First-principles data

Crystal, System, Method, Bader partial charge on the reacting Co atom in the transition-state structure [e], Bader partial charge on the reacting Mo atom in the transition-state structure [e], Bader partial charge on the reacting Cl atom in the transition-state structure [e]
pristine Co(0001), "reaction MoCl5 → MoCl4* + Cl* at a full inhibitor layer of acetylacetone (enol) (bound by Hacac → C5H7O2* + ½ H2; 2.7 per nm²), less one molecule per cell,, surface cell area 1.47 nm²", r2SCAN+rVV10, 0.15, 1.35, -0.60